Simulation summary

r2SCAN meta-GGA gives the Pt-Sb pair (Pt_Si–Sb_Si) in diamond cubic silicon (#227) (lowest-energy structure taken separately for each charge) (remark: the spin is unsure) a transition level above valence band (+1/0) of 0.39 eV, a pressure coefficient of the transition level's height above the valence band (+1/0) of 2 meV/GPa and a pressure coefficient of the transition level's depth below the conduction band (+1/0) of -20 meV/GPa.
r2SCAN with HSE06 band edges gives interstitial Ru in rutile MgF2 (P42/mnm) (remark: a lower state may be missing; less sure for a partly filled d or f shell; an unsure finite-size correction; the carriers may be the host's own; a charge may not be stable; the host's gap may be too narrow) a transition level above valence band (+4/+3) of 0.85 eV and a transition level below conduction band (+4/+3) of 8.61 eV.